Calculated properties

At the r²SCAN+rVV10 level, PbTm2Te [I41/amd, #141] shows a density of 9.73 g/cm3, a formation energy with respect to competing phases of -23 meV atom⁻¹ and a density of states at the Fermi level of 0.13 per eV per atom.

At the r2SCAN level, Mo20B11P [P422, #89] (no spin) shows a density of 9.02 g/cm3, a cohesive energy (E_coh) of 6.14 eV per atom and a density of states at the Fermi level of 0.553 per eV per atom.

According to r2SCAN, Nb2O3 [C2/c, #15] has a density of 6.87 g/cm3, a formation energy with respect to competing phases of 39 meV atom⁻¹, a cohesive energy (E_coh) of 6.82 eV per atom and a density of states at the Fermi level of 0.22 per eV per atom.

According to r2SCAN, Co6UGe6 [P6/mmm, #191] has a density of 9.82 g/cm3, a formation energy with respect to competing phases of 122 meV atom⁻¹, a cohesive energy (E_coh) of 4.49 eV per atom and a density of states at the Fermi level of 0.42 per eV per atom.

At the r²SCAN+rVV10 level, HfTi5N4 [C2/m] shows a density of 6.72 g/cm3, a formation energy with respect to competing phases of 77 meV atom⁻¹, a cohesive energy (E_coh) of 6.71 eV per atom and a density of states at the Fermi level of 0.51 per eV per atom.

According to r²SCAN+U, Cr3Mg2O8 [P63mc, #186] has a density of 4.09 g/cm3 and a formation energy with respect to competing phases of 72 meV atom⁻¹.

According to r2SCAN, ZnAl2Se4 [I-4] has a density of 4.28 g/cm3, a formation energy with respect to competing phases of -30 meV atom⁻¹ and a cohesive energy (E_coh) of 3.68 eV per atom. When it is measured, the density is 4.37 g/cm³ (chalcopyrite type).

According to r2SCAN, ordered Ge0.5Si0.5O2 [I-4, #82] has a density of 2.97 g/cm3 and a formation energy with respect to competing phases of 52 meV atom⁻¹.